rhombohedral Cs$_{3}$K$_{2}$AuSb$_{2}$ (space group #166) was studied in PET-MAD-S 1.6+D3(BJ) (machine-learned potential), where its Voigt–Reuss–Hill shear modulus equals 8.49 GPa, its polycrystalline Young's modulus (Hill) equals 21.88 GPa, its C11 equals 33.67 GPa, its C12 equals 10.63 GPa, its C13 equals 5.35 GPa and its C33 equals 45.49 GPa. monoclinic SnPt$_{2}$Se$_{6}$ (space group #12) was studied in rVV10, where its Voigt–Reuss–Hill shear modulus equals 20.16 GPa, its polycrystalline Young's modulus (Hill) equals 52.25 GPa and its Poisson's ratio (Voigt–Reuss–Hill average) equals 0.296.